Computed values

## surface reaction RuO4_ads → RuO3_ads + O_ads on Ru(0001) with 5.9 × 10¹⁴ cm⁻² of preadsorbed CH3, in-plane cell area 1.02 nm²
RPBE//rev-vdW-DF2 results
remark: an adsorbed state may be short-lived; it may split as it lands; the top lies below the separated reactants or products
activation energy from the adsorbed reactant: -0.07 eV

## the reaction COH* → OH* + C* on Ir(100)
RPBE//rev-vdW-DF2 results
activation energy from the adsorbed reactant: 1.37 eV

## the reaction CH3CH* → CH3C* + H* on Ni/Si-terminated NiSi(010) (axes b < a < c)
RPBE//rev-vdW-DF2 results
activation energy from the adsorbed reactant: 0.89 eV

## dissociation step *Co(PF3)2 → *Co(PF3) + *PF3 on the (110) facet of CoSi2 terminated by both Co and Si
RPBE//rev-vdW-DF2 results
activation energy from the adsorbed reactant: 0.47 eV

## cyclo[CH2CH2CH2CH2CH2]* + * → cyclo[CH2CH2CH2CH2CH]* + H* on Mo/Si-terminated MoSi2(110) of the tetragonal polymorph
r²SCAN+rVV10//rev-vdW-DF2 results
remark: the same calculation in rev-vdW-DF2 missed its lab check
activation energy from the adsorbed reactant: 1.06 eV
transition-state energy referenced to the vapour-phase reactant: 0.40 eV

## elementary step SiCl4* → SiCl3* + Cl* on δ-phase Ni2Si(100) in the b < a < c axis setting (Ni termination) with O pre-adsorbed at 7.6 per nm², in-plane cell area 1.05 nm²
rev-vdW-DF2 results
remark: this method missed its lab check on clean surfaces' barriers; the surface itself rearranges; the layer rearranges into a lower form than its reference; the layer has a lower arrangement that the search missed; counts from the reactant's rearranged layer; may include a further rebuilding of the surface
activation energy from the adsorbed reactant: 0.67 eV

## the reaction Ru(Me-amd)(CO)2* → Ru(CO)2* + Me-amd* on Al/Ru-terminated RuAl(110), Me-amd: N,N'-dimethylacetamidinate
r²SCAN+rVV10//rev-vdW-DF2 results
remark: the same calculation in rev-vdW-DF2 missed its lab check; only an estimate, as no saddle converged; the slab's lower magnetic state isn't used
activation energy from the adsorbed reactant: 0.82 eV

## the reaction AlH(N(CH3)2)2* → Al(N(CH3)2)2* + H* on Al/Cu-terminated θ-CuAl2(101)
rev-vdW-DF2 results
remark: this method missed its lab check
activation energy from the adsorbed reactant: 0.61 eV
transition-state energy referenced to the vapour-phase reactant: -1.73 eV

## transfer of one C atom from CHC* to the Si/Ti-terminated C54-TiSi2(131) surface (axes a < b < c) to give CH* and C*
optB88-vdW//rev-vdW-DF2 results
remark: the same calculation in rev-vdW-DF2 missed its lab check
activation energy from the adsorbed reactant: 1.34 eV

## the reaction CH2CCHC(CH2)O* → CH2C(O)CHCCH* + H* on Al-terminated NiAl(100)
optB88-vdW//rev-vdW-DF2 results
remark: the same calculation in rev-vdW-DF2 missed its lab check
activation energy from the adsorbed reactant: 0.61 eV

## the reaction RhCl(CO)2* → RhCl(CO)* + CO* on Rh(211) precovered with 11.2 H per nm², 1.07 nm² cell
RPBE//rev-vdW-DF2 results
remark: the barrier may be too high, as the path starts above the reactants' lowest state
activation energy from the adsorbed reactant: 0.33 eV
difference in gas-referenced transition-state energy between the covered and clean surfaces (covered − clean): 0.98 eV

## Si2H6(ads) → SiH3SiH2(ads) + H(ads) on acetylacetonate-covered Mo(110) (2.3 ligands/nm²), 1.75 nm² cell, acac: acetylacetonate
rev-vdW-DF2 results
remark: this method missed its lab check on clean surfaces' barriers; it may split as it lands; the layer has a lower arrangement that the search missed; further bonds break past the saddle
activation energy from the adsorbed reactant: 0.01 eV

## reaction Rh(CH2CHCH2)(CO)2* → Rh(CO)2* + CH2CHCH2* on Si-terminated MnP-type RhSi(011) (axes b < a < c) precovered with 20.2 Rh per nm², in-plane cell area 1.58 nm²
RPBE//rev-vdW-DF2 results
remark: an adsorbed state may be short-lived; it may split as it lands; the surface itself rearranges; the top lies below the separated reactants or products
activation energy from the adsorbed reactant: -0.10 eV

## ring opening of adsorbed cyclo[CCCHCH2CHCCHCH] to CCHCH2CHCCHCHC* on Pt(111)
RPBE//rev-vdW-DF2 results
activation energy from the adsorbed reactant: 0.97 eV

## reaction Hf(HN(CH3)2)Cp(NH)* → HfCp(NH)* + HN(CH3)2* on Hf/N-terminated HfN(100)
r²SCAN+rVV10//rev-vdW-DF2 results
remark: the same calculation in rev-vdW-DF2 missed its lab check
activation energy from the adsorbed reactant: 0.07 eV

## reaction Co(iPr-amd)2* → Co(CH3CH(CH3)NC(CH3)NC(CH3)CH3)(iPr-amd)* + H* on Co/Si-terminated CoSi(100) precovered with 2.6 CH3 per nm², 1.56 nm² cell, iPr-amd: N,N'-diisopropylacetamidinate
optB88-vdW//rev-vdW-DF2 results
remark: the same calculation in rev-vdW-DF2 missed its lab check on clean surfaces' barriers; a bond is so stretched that an adsorbate may be little more than its pieces; the barrier may be far too high, as the path may not begin at the reactant's lowest pose
activation energy from the adsorbed reactant: 0.97 eV